## 3C-SiC (F-43m), Mn on Si's site, 3C polytype, charge -2, spin 5/2, about Td symmetry, nucleus: Si with 4 C at 1.82 to 1.90 Å, 3.08 Å from the atom with the most spin, mean of 12 alike
HSE06 results
N↑ − N↓ in the atom's Voronoi cell: 0.024 electrons
Ns↑ − Ns↓ in the atom's PAW sphere: 0.003 electrons
p-orbital spin population in the atom's PAW sphere: 0.003 electrons
d contribution to the site's PAW-sphere spin magnetisation: 0.005 electrons

## baddeleyite-type hafnium dioxide, pair made of N incorporated on the O sublattice and Ca incorporated on the Hf sublattice, charge +2, spin 1/2, on the O site with 3 Hf at a mean 2.08 Å, about C1 symmetry, nucleus: Hf with 7 O at 2.05 to 2.22 Å and 1 N at 2.60 Å, 2.6 Å from the atom with the most spin
DD-PBE0 on HSE06 geometries results
N↑ − N↓ in the atom's Voronoi cell: 0.012 electrons